Task: estimate the r2SCAN meta-GGA result for NTi3Zn3 (Fd-3m) (remark: the magnetic order is undecided).
Answer: net spin moment 0.0 μB per atom

Task: estimate the r²SCAN+rVV10 result for AgGe3Te4 (Pm-3m).
Answer: formation energy 0.0 eV/atom